Calculated properties

At the r²SCAN+rVV10 level, orthorhombic Ag2BaSe2 (#62) shows an atomic volume of 25.5 Å³ per atom. According to r²SCAN, monoclinic ZnY6Se5 (#12) has an Im ε_inter at ħω = 0.5 eV of 22, an Im ε_inter at ħω = 0.75 eV of 16, an Im ε_inter at ħω = 1 eV of 19, an Im ε_inter at ħω = 1.25 eV of 16, an Im ε_inter at ħω = 1.5 eV of 11 and an Im ε_inter at ħω = 2 eV of 7.8. According to r²SCAN, orthorhombic RuSc (#74) has a L* value of 78, an a* of -1, a CIE b* of 1 and a CIELAB chroma C* of 1. According to r²SCAN, Ca3Mg2Al9 (Immm) has a bare Drude plasma energy of 4.04 eV, a lowest of the three principal unscreened plasma energies of 3.57 eV, a ħω of the lowest plasmon of 13.16 eV, a plasmonic quality factor −ε_1/ε_2 at 633 nm of 0.05, a fraction of incident sunlight absorbed by an opaque specimen of 35 % and a T_vis of a 10 nm film of 12 %. According to r²SCAN+rVV10, rhombohedral silver(I) hexafluorophosphate (#166) has a hole effective mass m_h* in the (001) plane of 15 m_0 and a hole effective mass along [001] of 20 m_0. According to r²SCAN+rVV10, monoclinic ReH2Cl6 (#15) has a calculated smallest direct gap of 1.54 eV and a calculated band gap including spin-orbit coupling of 1.38 eV. According to r²SCAN+U, monoclinic sodium manganese orthosilicate (#7) has an occupation n_3d per Mn atom of 5.2, an occupied Mn 3d band center relative to the valence band maximum of -1.81 eV, an occupation n_3p per Si atom of 0.9, an occupied Si 3p band center relative to the valence band maximum of -4.53 eV, an occupation n_2p per O atom of 5.3 and an occupied O 2p band center relative to the valence band maximum of -3.05 eV. According to r²SCAN+U+rVV10, triclinic CrSO4·5H2O (#2) has a net magnetic moment μ of 0.19 μ_B/atom. At the r²SCAN+rVV10 level, LaI3 (Cmcm) shows a Pugh's ductility index (B/G) of 1.71, a speed of sound (longitudinal) of 2.56 km s⁻¹, a speed of sound (transverse waves) of 1.47 km s⁻¹, an average sound velocity of 1.63 km s⁻¹, a T_D of 143 K and a glass limit of κ_lat of 0.27 W/m-K. At the HSE06 level, monoclinic V2O3F3 (#8) shows a maximum absolute local magnetic moment on V (atomic-sphere integration) of 0.72 μB. At the r²SCAN+rVV10 level, monoclinic Hg2SeO2F2 (#13) shows an atomic volume of 17.3 Å³ per atom. At the r²SCAN+rVV10 level, Cu3(TeO3)2F2 (C2/m) shows a valence-band density-of-states effective mass of 2.3 m_0, an effective density of states for holes at room temperature of 8.8e+19 cm^-3 and a VB1–VB2 splitting in the spin channel of the VBM of 0.02 eV. At the r²SCAN level, Rb5TcO4F2 (Amm2) shows a hole effective mass along a of 14 m_0 and a m_h* along b of 43 m_0. At the r²SCAN level, CaB2O4 (P63) shows a shortest B–O bond length of 1.40 Å and a shortest Ca–O bond length of 2.27 Å. According to r²SCAN, orthorhombic Ga2Ru3Mn (#65) has an Im ε_inter at ħω = 3 eV of 22 and an Im ε_inter at ħω = 5 eV of 8.1. According to r²SCAN, tetragonal Ir12NiMn3 (#123) has an ω_p of 4.74 eV, an rms band velocity at the Fermi level of 3.50 ×10⁵ m/s, a ρ_0λ product of 8.72 ×10⁻¹⁶ Ω m², a min. plasma freq. of 4.01 eV, an ω_p,max of 5.06 eV and a ρ × λ (best axis) of 7.71 ×10⁻¹⁶ Ω m².